First-principles data

## orthorhombic LuFeO3 in Pnma, gap: HSE06, wavelength: 589, thickness: 500
an independent-particle absorption spectrum (r²SCAN+U, shifted to HSE06's gap) results
computed blueshift of the optical absorption onset from the electronic band gap: 0.02 eV
polarization-dependent absorption edge shift: 0.14 eV
optical absorption coefficient α at 589 nm: 0.00 per μm
photovoltaic efficiency limit for an absorber thickness of 500 nm: 0.5 %
index of refraction at 589 nm: 2.28
birefringence at 589 nm: 0.062

## NiTe2Zr6 in P-62m, #189
DFT (r2SCAN) results
magnetization M: 0.00 μB per atom